Computed values

Task: estimate the HSE06 result for a sheet of BiSbI6 (uniaxially strained by -2% along a shortest lattice vector).
Answer: E_vac − E_CBM 3.90 eV

Task: estimate the PBE0@PBE result for a sheet of ZrSe2 (uniaxially strained by +2.4% along a shortest lattice vector).
Answer: E_vac − E_CBM 4.37 eV

Task: estimate the PBE result for a sheet of InGaSe2.
Answer: E_vac − E_CBM 4.36 eV

Task: estimate the PBE result for a sheet of PtSe2.
Answer: E_vac − E_CBM 4.37 eV

Task: estimate the PW91 result for a sheet of Mo4Se7S (in-plane strain: +2%, biaxial) (remark: doubtful).
Answer: E_vac − E_CBM 4.05 eV

Q: What does PBE give for a sheet of BiSbSeTe2 (in-plane strain: -1.5%, biaxial) (remark: doubtful)?
A: The E_vac − E_CBM is 4.33 eV.

Task: estimate the HSE03 result for a sheet of PbO (uniaxial strain of -1.2% in the sheet plane, transverse to the shortest primitive vector).
Answer: E_vac − E_CBM 1.83 eV

Q: What does WC give for a sheet of SnSe (in-plane strain: -0.75%, biaxial)?
A: The E_vac − E_CBM is 3.56 eV.

Q: What does PBEsol give for a sheet of Ga3TeS2 (uniaxial strain of +3% in the sheet plane, transverse to the shortest primitive vector)?
A: The E_vac − E_CBM is 4.25 eV.

Q: What does HSE06 give for a sheet of TiF3 (remark: doubtful: this k-mesh is coarse for a metal)?
A: The E_vac − E_CBM is 3.89 eV.

Task: estimate the r2SCAN result for a sheet of GeSiO3.
Answer: E_vac − E_CBM 1.42 eV

Task: estimate the PBE result for a sheet of Bi2Te3.
Answer: E_vac − E_CBM 4.48 eV